Simulation summary

Compound & System & Method & Remark & ⁷¹Ga quadrupolar coupling constant C_Q [MHz] & Quadrupolar asymmetry parameter η$_Q$ \\
\hline
a-In–Ga–Zn–O with cation ratio In:Ga:Zn = 2:1:3 & Ga atom (with a share of the trapped electrons; neighbours O at 1.87, 1.88 and 1.91 Å; nearest metal In at 2.58 Å; 2.49 Å from the defect) at interstitial H (charge -1; as a hydroxyl; nearest metals Zn at 2.4 Å, Ga at 2.5 Å, Ga at 2.5 Å, Ga at 2.6 Å and Zn at 3.3 Å) & r²SCAN & such values missed their lab check; a learned potential made the glass; metals trap two of the electrons, and in HSE06 such forms are almost never as stable as charge +1; includes a lasting rearrangement of the glass; the sign means little, as η is near 1 & -14.4 & 0.97 \\
amorphous indium-gallium oxide (1:5 In:Ga) & Ga atom (bonded to 5 O; 3.82 Å from the defect) at an O vacancy holding one H (charge +1; as H on metal; the missing O was bonded to 3 Ga; nearest metals Ga at 1.7 Å, Ga at 2.1 Å, Ga at 2.2 Å, Ga at 3.4 Å and Ga at 3.6 Å) & r²SCAN & such values missed their lab check; a learned potential made the glass; the structure isn't a minimum in HSE06 & -20.0 & 0.47 \\
amorphous Ga-Zn oxide (Ga:Zn = 5:1) & Ga atom (with a share of the trapped electrons; neighbours O at 1.92, 1.95 and 1.96 Å; nearest metal Zn at 2.43 Å; 3.13 Å from the defect) at interstitial H (charge -1; as a hydroxyl; nearest metals Ga at 2.3 Å, Ga at 2.4 Å, Ga at 2.6 Å, Zn at 2.7 Å and Ga at 3.1 Å) & LAK on r²SCAN geometries & such values missed their lab check; a learned potential made the glass; metals trap two of the electrons & -23.1 & 0.23 \\
amorphous indium-gallium oxide (1:2 In:Ga) & Ga atom (neighbours O at 1.78, 1.82 and 1.88 Å; H at 1.67 Å; nearest metal Ga at 2.93 Å; 1.67 Å from the defect) at an O vacancy holding one H (charge +1; as H on metal; the missing O was bonded to 2 Ga; nearest metals Ga at 1.8 Å, Ga at 2.0 Å, Ga at 2.7 Å, In at 3.3 Å and In at 3.6 Å) & LAK on r²SCAN geometries & such values missed their lab check; a learned potential made the glass & 26.3 & 0.86 \\